First-principles data

amorphous TiSi2O6 network, one Ar atom / rev-vdW-DF2 on r²SCAN+rVV10 geometries (remark: not checked against measurements; a learned potential made the glass; in some cells counted from a lower form of the glass) / median diffusion barrier over 5 cells (highest point on the lowest-barrier path through the glass, relative to the lowest-energy site) 1.60 eV
BSG (Si30B8O72, B:Si = 4:15), one CO2 molecule, at one cell's bottleneck, in a ring of 8 Si, 2 B and 10 O atoms, centred 1.78 Å from the nearest atom of the undisturbed glass, closest contact C to O 2.39 Å / PBE0-D3(BJ) on r²SCAN+rVV10 geometries (remark: not checked against measurements; the glass is a bond-switching model; a lower site may be missing) / activation energy for diffusion, from the most stable site to the top of the easiest path through the glass 1.42 eV
amorphous Al2SiO5, one Kr atom / rev-vdW-DF2 on r²SCAN+rVV10 geometries (remark: not checked against measurements; a learned potential made the glass; in some cells counted from a lower form of the glass, or one of the path's saddles is unconfirmed, so the barrier may be too low) / median diffusion barrier over 5 cells (highest point on the lowest-barrier path through the glass, relative to the lowest-energy site) 3.77 eV
amorphous ZnSnO3 network, one Ne atom, at one cell's bottleneck, in a ring of 2 Sn, 4 Zn and 6 O atoms, centred 1.44 Å from the nearest atom of the undisturbed glass, closest contact Ne to O 2.18 Å / r²SCAN+rVV10 (remark: not checked against measurements; a learned potential made the glass; bonds of the glass change; the energy may include a settling of the glass) / activation energy for diffusion, from the most stable site to the top of the easiest path through the glass 2.31 eV
amorphous La2Si2O7, one H2O molecule, at one cell's bottleneck, in a ring of 2 La, 3 Si and 5 O atoms, centred 1.29 Å from the nearest atom of the undisturbed glass, closest contact H to O 1.82 Å / r²SCAN on r²SCAN+rVV10 geometries (remark: not checked against measurements; a learned potential made the glass; bonds of the glass change; for the intact gas, which may also react with the glass; a lower path may be missing; counted from a lower form of the glass) / activation energy for diffusion, from the most stable site to the top of the easiest path through the glass 2.14 eV